First-principles data

Crystal, System, Functional, Remark, Result
"heavily beryllium-doped 3C-SiC (F-43m, doping concentration 3.0×10²¹ cm⁻³, 6.25% Si-site substitution)", "neutral impurities periodically arranged on sites of -43m symmetry, cell dimensions from r2SCAN for the undoped crystal", r2SCAN meta-GGA, "not checked against measurements; another form is close in energy, and other methods may prefer it", mean NN distance dNN of Be 1.906 Å; shift of Be away from its nominal lattice site 0.00 Å; mean nearest-neighbour distance at the substitution site in the pristine host 1.887 Å; average relative lattice constant change expected on relaxing the supercell -0.118 %; dopant lattice expansion coefficient β = (Δa/a)/N -0.39 Å³; calculated band gap change due to dopant-induced lattice strain alone -0.002 eV
c-Si (Fd-3m) at a substitutional Be doping level of 3.9×10²⁰ cm⁻³ (atomic fraction 0.781%), "neutral impurities periodically arranged on sites of -43m symmetry, cell dimensions from r2SCAN for the undoped crystal", r2SCAN meta-GGA, not checked against measurements, mean NN distance dNN of Be 2.235 Å; shift of Be away from its nominal lattice site 0.00 Å; mean nearest-neighbour distance at the substitution site in the pristine host 2.357 Å